First-principles data

At the HSE06 level, ZrPt<sub>2</sub>Ge<sub>3</sub> (Pm, #6) shows a density of electronic states g(E) within roughly 0.2 eV on either side of the Fermi level of 0.402 states/eV per atom.
According to HSE06, CoPdNi<sub>4</sub> (Cmmm, #65) ((001) biaxial strain, ε = +0.75%) (remark: doubtful: the cell isn't fully relaxed) has a computed E<sub>gap</sub> of 0.0 eV.
At the LDA level, Sr<sub>2</sub>Sc (I4/mmm, #139) shows a C<sub>33</sub> of 28.66 GPa, a C<sub>44</sub> of 23.17 GPa, a ρ<sub>0λ</sub> averaged over transport directions of 26.06 10⁻¹⁶ Ω m², an ab-plane ρ × λ of 22.52 10⁻¹⁶ Ω m², a c-axis resistivity scaling figure of merit (ρ<sub>0λ</sub>) of 37.99 10⁻¹⁶ Ω m² and an isotropic Poisson ratio (VRH) of 0.268.
According to r²SCAN, Zn<sub>2</sub>Mg<sub>2</sub>SeTe<sub>3</sub> (R3m, #160) (lattice fixed to that of Cd<sub>2</sub>Mg<sub>2</sub>SeTe<sub>3</sub>) has a computed E<sub>gap</sub> of 1.6 eV.